DFT results

MoCr10C3 in Fm-3m by r2SCAN → total magnetic moment per atom 0.0 μB per atom
NpZnO4 in Cmmm by r2SCAN → total magnetic moment per atom 0.0 μB per atom